Crystal & Space group & System & Method & Remark & Result \\
\hline
amorphous WO$_3$ with 4.1 OH/nm² (model of the native oxide on W) & - & reaction pyridine → C5H5N(H)* (in which the surface's O-H bond parts, with what it took from the surface in brackets), 10 Pa gas pressure, 1.46 nm² cell & transition-state theory on ωB97M-V//r2SCAN+rVV10 & r2SCAN+rVV10 missed its lab check on sticking probabilities; no saddle was found; one patch of a glass that a learned potential made; the product can fall back, so it assumes a further step that takes 1 s & log10 of the net rate per site in s⁻¹, ignoring competing reactions (150 °C) 2.7; log10 of the net rate per site in s⁻¹, ignoring competing reactions (250 °C) -0.2; log10 of the net rate per site in s⁻¹, ignoring competing reactions (350 °C) -2.2; log10 of the net rate per site in s⁻¹, ignoring competing reactions (450 °C) -3.6 \\
amorphous HfO$_2$ film surface with an areal OH density of 6.7/nm² & - & reaction O-H* + HfCp2Me2 → O-Hf(C5H5)2Me* + CH4 (HfCp2Me2 = bis(cyclopentadienyl)dimethylhafnium) at a full inhibitor layer of aniline (bound by aniline + OH* → C6H6N* + H2O; 4.2 per nm²), 10 Pa gas pressure, 1.19 nm² cell & transition-state theory on rev-vdW-DF2//r2SCAN+rVV10 & not checked against measurements; from a constrained structure, not a true saddle; one patch of a glass that a learned potential made; the final products' energy is unknown; with estimated vibrations & log10 of the net rate per site in s⁻¹, ignoring competing reactions (150 °C) -68.3; log10 of the net rate per site in s⁻¹, ignoring competing reactions (250 °C) -55.7; log10 of the net rate per site in s⁻¹, ignoring competing reactions (350 °C) -47.2 \\
cubic InP & F$\bar{4}$3m & platinum interstitial defect ($\mathrm{Pt_{i}}$) & DD-RSH-CAM & a lower state may be missing; a further charge may be stable; this method missed its lab check & highest stable charge 1 e; lowest stable charge 0.00 e \\
one H substituting for O in amorphous In-Ga-Zn oxide (In:Ga:Zn = 3:1:2) & - & averaged over sites & DD-PBE0 + transition-state theory with r2SCAN prefactors & a learned potential made the glass; not checked against measurements; in r2SCAN it would probably ionise first at some sites & log10 of the lowest-barrier hop's rate per second (charge +1, from H on metal to a hydroxyl, at 100 °C) -3.0; log10 of the lowest-barrier hop's rate per second (charge +1, from H on metal to a hydroxyl, at 250 °C) 1.6; log10 of the lowest-barrier hop's rate per second (charge +1, from H on metal to a hydroxyl, at 400 °C) 4.3 \\